HSE06 hybrid DFT gives an Os substitutional on Ti (Os_Ti) in rutile (TiO2) (charge +3, spin 1/2, about D2h symmetry, nucleus: Ti with 6 O at 1.91 to 2.09 Å, 3.64 Å from the atom with the most spin, mean of 4 alike) (remark: not checked against measurements; the sign means little, as η is near 1) a quadrupole coupling eQVzz/h of ⁴⁷Ti of -24.0 MHz and a field-gradient asymmetry η of 0.92.